double perovskite Ca2AlTaO6 by DFT (r2SCAN) -> share of the lattice thermal conductivity that is tunnelling between modes in r2SCAN at 300 K 9 %, ratio of the best direction's lattice thermal conductivity to the worst's at 300 K by the Boltzmann equation in r2SCAN 1.11, lattice thermal conductivity in its worst direction at 300 K by the Boltzmann equation in r2SCAN 6.17 W/(m K), mean width of the phonons, as a share of their frequency, in r2SCAN at 300 K 1.8 %, lattice thermal conductivity in its best direction at 300 K by the Boltzmann equation in r2SCAN 6.84 W/(m K), free path beyond which half of the heat is carried at 300 K by the Boltzmann equation in r2SCAN 36.9 nm
K3AuGe4 (Pmmn) by DFT (r2SCAN) -> share of the lattice thermal conductivity that is tunnelling between modes in r2SCAN at 300 K 16 %, ratio of the best direction's lattice thermal conductivity to the worst's at 300 K by the Boltzmann equation in r2SCAN 2.50, lattice thermal conductivity in its worst direction at 300 K by the Boltzmann equation in r2SCAN 0.44 W/(m K), mean width of the phonons, as a share of their frequency, in r2SCAN at 300 K 6.6 %, lattice thermal conductivity in its best direction at 300 K by the Boltzmann equation in r2SCAN 1.11 W/(m K), free path beyond which half of the heat is carried at 300 K by the Boltzmann equation in r2SCAN 15.3 nm
monoclinic Rb2SrCd2O4 (C2/m) by Boltzmann equation in r2SCAN -> share of the lattice thermal conductivity that is tunnelling between modes in r2SCAN at 300 K 7 %, mean lattice thermal conductivity at 300 K by the Boltzmann equation in r2SCAN 2.66 W/(m K), ratio of the best direction's lattice thermal conductivity to the worst's at 300 K by the Boltzmann equation in r2SCAN 1.60, lattice thermal conductivity in its worst direction at 300 K by the Boltzmann equation in r2SCAN 1.93 W/(m K), mean width of the phonons, as a share of their frequency, in r2SCAN at 300 K 3.1 %
tetragonal LuBi2O4I (P4/mmm) by DFT (r2SCAN) -> share of the lattice thermal conductivity that is tunnelling between modes in r2SCAN at 300 K 5 %, ratio of the best direction's lattice thermal conductivity to the worst's at 300 K by the Boltzmann equation in r2SCAN 5.17, lattice thermal conductivity in its worst direction at 300 K by the Boltzmann equation in r2SCAN 1.27 W/(m K), mean width of the phonons, as a share of their frequency, in r2SCAN at 300 K 3.5 %, lattice thermal conductivity in its best direction at 300 K by the Boltzmann equation in r2SCAN 6.56 W/(m K), free path beyond which half of the heat is carried at 300 K by the Boltzmann equation in r2SCAN 15.3 nm
TbAl3(BO3)4 (R32) by Boltzmann equation in r2SCAN -> share of the lattice thermal conductivity that is tunnelling between modes in r2SCAN at 300 K 6 %, mean lattice thermal conductivity at 300 K by the Boltzmann equation in r2SCAN 10.14 W/(m K), ratio of the best direction's lattice thermal conductivity to the worst's at 300 K by the Boltzmann equation in r2SCAN 1.03, lattice thermal conductivity in its worst direction at 300 K by the Boltzmann equation in r2SCAN 10.05 W/(m K), mean width of the phonons, as a share of their frequency, in r2SCAN at 300 K 1.0 %
rhombohedral Tl6UO12 (R-3), temperature: 300 by DFT (r2SCAN) -> share of the lattice thermal conductivity that is tunnelling between modes in r2SCAN at 300 K 29 %, share of the heat-carrying phonons' scattering that is by four-phonon collisions at 300 K by the Boltzmann equation in r2SCAN 10 %
orthorhombic Lu2UO6 (Immm) by DFT (r2SCAN) -> share of the lattice thermal conductivity that is tunnelling between modes in r2SCAN at 300 K 9 %, ratio of the best direction's lattice thermal conductivity to the worst's at 300 K by the Boltzmann equation in r2SCAN 1.04, lattice thermal conductivity in its worst direction at 300 K by the Boltzmann equation in r2SCAN 8.10 W/(m K), mean width of the phonons, as a share of their frequency, in r2SCAN at 300 K 3.1 %, lattice thermal conductivity in its best direction at 300 K by the Boltzmann equation in r2SCAN 8.45 W/(m K), free path beyond which half of the heat is carried at 300 K by the Boltzmann equation in r2SCAN 23.9 nm